First-principles data

crystal  symmetry  functional  crystallographic density Dx [g/cm³]  formation energy ΔEcp relative to the most competing phases [meV per atom]  cohesion energy [eV/atom]  density of states at the Fermi level [per eV per atom]
HfSe  P-6m2  DFT-r2SCAN  11.06  -61  5.78  0.06